First-principles data

crystal, system, functional, remark, ¹⁷O quadrupole coupling constant (C_Q) [MHz]
melt-quenched amorphous InGaZnO4 (quench rate 3 K/ps), "O atom (bonded to 2 In and 1 Ga; 2.80 Å from the defect) at an O vacancy (charge +2; the missing O was bonded to 1 In, 1 Ga and 1 Zn; nearest metals Zn at 2.2 Å, Ga at 2.5 Å, In at 2.7 Å, Ga at 3.2 Å and In at 3.4 Å)", LAK on r2SCAN geometries, such values missed their lab check; a learned potential made the glass, 3.75